{"formula": "hexagonal BNi₄Tm", "sg": "#191", "case": "Hᵢ", "xc": "r2SCAN", "remark": "4f moments left out", "binding energy of one added H atom [eV]": 0.20, "volume that one added H atom takes up [Å³]": 2.1, "change of the cell's net moment with one H atom added [μB]": 0.00}